Computed values

Task: estimate the DFT (PBEsol) result for orthorhombic tin lead germanide (SnPbGe2) (space group Pmm2) (-0.8% biaxial strain in the (100) plane).
Answer: theoretical band gap E_g 0.00 eV

Task: estimate the HSE06@PBE result for tetragonal silver thallium iodide (AgTlI2) (space group I4/mcm) (+1% biaxial strain in the (001) plane, other dimensions held).
Answer: theoretical band gap E_g 1.86 eV

Q: What does DFT (PBE) give for monoclinic ordered YGa0.5Al1.5N3 (space group Cm)?
A: The theoretical band gap E_g is 2.20 eV.

Task: estimate the DFT (PBEsol) result for tetragonal lanthanum yttrium aluminum oxide (LaYAl2O6) (space group P4/mmm) (-0.8% uniaxial strain along [001]).
Answer: theoretical band gap E_g 2.99 eV

Q: What does DFT-LDA give for trigonal ordered MoS0.5Se1.5 (space group P3m1) (-1.5% biaxial strain in the (0001) plane)?
A: The theoretical band gap E_g is 0.68 eV.

Task: estimate the DFT (PBE) result for cubic cesium arsenide (Cs3As) (space group Fm-3m).
Answer: theoretical band gap E_g 0.52 eV

Q: What does PBE+D3(BJ) give for monoclinic ordered W0.25Mo0.75SSe (space group Cm) (+3% uniaxial strain along [001])?
A: The theoretical band gap E_g is 0.69 eV.

Q: What does DFT-LDA give for MgSeO4 (space group Cmcm) (+3% biaxial strain in the (001) plane)?
A: The theoretical band gap E_g is 2.58 eV.

Task: estimate the HSE06 hybrid DFT result for a sheet of SnGeTe2 (+2% biaxial strain in its plane).
Answer: theoretical band gap E_g 1.19 eV

Task: estimate the DFT (PBE) result for rhombohedral Ni2Ti2N3F3 (space group R3) (-2% biaxial strain in the (0001) plane).
Answer: theoretical band gap E_g 0.24 eV

Task: estimate the HSEsol result for orthorhombic LiSbSe2 (space group Pmmn).
Answer: theoretical band gap E_g 0.35 eV

Q: What does DFT-LDA give for trigonal ordered Sc0.5Al0.5N (space group P3m1) (+1.2% uniaxial strain along [11-20])?
A: The theoretical band gap E_g is 3.11 eV.

Q: What does DFT-LDA give for CdZnO2 (space group Pmc21) (remark: doubtful: the gap is so narrow that the bands may be crossed or inverted)?
A: The theoretical band gap E_g is 0.12 eV.

Task: estimate the HSE06@PBE result for In4GaAlP6 (space group Pm).
Answer: theoretical band gap E_g 1.54 eV

Task: estimate the PBE+D3(BJ) result for YLuCl6 (space group C2) (-1% uniaxial strain along [100]).
Answer: theoretical band gap E_g 4.61 eV

Task: estimate the HSE06@PBE result for hexagonal MoSTe (space group P63mc).
Answer: theoretical band gap E_g 0.91 eV